First-principles data

With PBE+D3(BJ), we obtain for Al1 As1 P1 Tl1 (P3m1) a theoretical width of the largest electronic gap close to EF of 0.442 eV and a theoretical energy of the lowest unoccupied state relative to the highest occupied state of 0.000 eV. With SevenNet-l3i5 (machine-learned potential), we obtain for the (100) surface plane of C1 Hf4 N1 (Cmmm) (7.6 Å thick film) a specific surface energy of 1.42 J/m2. Calculations on V(F)⁰ (next to 1 Mg and 2 Zn) in ordered Mg0.5Zn0.5F2 (Cmmm) (-2% biaxial strain in the (001) plane ({001} in the parent tetragonal cell), 24-atom supercell, referenced to the pure elements) with TPSS (remark: doubtful: it includes the strain energy of another functional's geometry) yield a formation energy of 5.83 eV. With GGA-PBE, we obtain for the (110) surface of TiCoCuAl (P4mm) (5.9 Å film) an average DOS within approximately ±0.2 eV of the Fermi level of 0.622 states/eV per atom. With GFN1-xTB (tight binding), we obtain for InGa2P2As (Imm2) a VRH shear modulus G of 32.28 GPa and a Hill-averaged Young's modulus of 83.68 GPa. With optB86b-vdW, we obtain for the (100) surface plane of rutile IrO2 (13.5 Å thick film) a workfunction of 6.27 eV. Calculations on Ta(Hf) in ordered Hf0.5Zr0.5N (P4/mmm) (1/8 substitution) with GGA-PBE yield an average DOS within approximately ±0.4 eV of the Fermi level of 0.309 states/eV per atom. Calculations on the (11-20) surface plane of Pd-Zn-Al compound PdZnAl4 (R-3m) (6.2 Å thick film) with GGA-PBEsol yield a mean NN distance of 2.535 Å, an extent of the slab's atomic coordinates along the surface normal of 4.429 Å and a shortest interatomic contact of 2.498 Å. With GGA-PBE, we obtain for the (11-20) surface plane of CuPt-ordered In0.5Al0.5P (R3m) (4.0 Å thick film) an ionization potential (IP) of 5.75 eV. Calculations on B(Si) (site 3 of 6) in ordered Si0.5Ge0.5 (P1) (1/12 substitution) with GFN1-xTB (tight binding) yield a theoretical energy of the lowest unoccupied state relative to the highest occupied state of 0.000 eV. With GGA-PBEsol, we obtain for Mo(Nb) in ferroelectric LiNbO3 (1/8 substitution) a net spin magnetisation per cell of 0.999 μ_B. Calculations on the (10-10) surface plane of zirconium vanadium nitride (ZrV2N3) (P-3m1) (7.8 Å thick film) with vdW-DF2 (remark: doubtful: it includes the strain energy of another functional's geometry) yield a specific surface energy of 1.66 J/m2.